At the PET-OMAD-S+D3(BJ) (machine-learned potential) level, monoclinic GeSe₄Sn (space group No. 12) (-1.5% (100) biaxial strain) shows a lowest optical-branch frequency at the BZ center (negative for an imaginary mode) of 60.02 1/cm.
At the HISS level, orthorhombic Ag₄CaP₂ (space group No. 65) (at a pressure of 10 GPa) shows a calculated E_gap of 0.00 eV.
At the r²SCAN+D3(BJ) level, trigonal O₆PtSrTe (space group No. 149) shows a static dielectric constant of 8.6.
At the HSE06 level, tetragonal AgTi₂ (space group No. 139) (+2% axial strain along [100] at fixed cross-section) shows a D(E) averaged from about 0.2 eV below to about 0.2 eV above E_F of 0.379 states/eV per atom, an average band velocity magnitude at E_F of 5.265 10⁵ m/s, an elastic strain energy of 4.905 meV atom⁻¹ and an applied uniaxial stress (σ > 0 for tension) of 4.346 GPa.
According to PET-OMat-S (machine-learned potential), tetragonal CaKSb (space group No. 129) has a c44 of 6.95 GPa, a Poisson's ratio ν_H in the Hill approximation of 0.278, an isotropic aggregate V_P of 3.370 km s⁻¹, a transverse elastic wave velocity in the polycrystal of 1.869 km s⁻¹ and a θ_D^el of 181.9 K.
At the GGA-PBEsol level, tetragonal Hf₂N₃Ti₂ (space group No. 139) shows a lowest optical-branch frequency at the BZ center (negative for an imaginary mode) of 164.2 1/cm, a ρ_ph(300 K) in the ab plane of 35.18 μΩ·cm, an e-ph resistivity at 300 K (I ∥ c) of 32.96 μΩ·cm, an electron-phonon interaction constant lambda of 0.470 and an electronic mean free path ℓ at 300 K of 4.888 nm.
At the r²SCAN level, tetragonal BaGaZn₃ (space group No. 107) shows an average volume per atom of 21.9 Å³/atom.
At the HSE06 level, cubic HgMg₃Te₄ (space group No. 215) (+3% [001] uniaxial strain) shows a calculated E_gap of 1.89 eV.
At the GGA-PBEsol level, cubic PtSn (space group No. 198) (at the lattice parameters of RhSn) shows a D(E) averaged from about 0.4 eV below to about 0.4 eV above E_F of 0.373 states/eV per atom.
At the r²SCAN level, orthorhombic O₃ScY (space group No. 74) shows a unit-cell parameter a of 5.605 Å, a b-axis lattice constant of 8.101 Å, a unit cell dimension c of 5.509 Å, a density of 4.829 g/cm^3, a mean distance to the closest neighbouring atom of 2.109 Å and a d_min(Sc–first shell) of 2.063 Å. Experiment gives O3ScY (perovskite, Pnma) a density of 4.931 g/cm³ (from unit-cell volume).
According to GGA-PBEsol, Sr3Mg2As4 (space group C2/m) has an average volume per atom of 25.8 Å³/atom.
According to GGA-PBEsol, hexagonal CoRu₂ (space group No. 194) (at the lattice parameters of Fe₂Co) has a D(E) averaged from about 0.2 eV below to about 0.2 eV above E_F of 1.374 states/eV per atom, a spin polarization near the Fermi level of 8.52 % and a highest spin moment of any atom of 0.470 μ_B.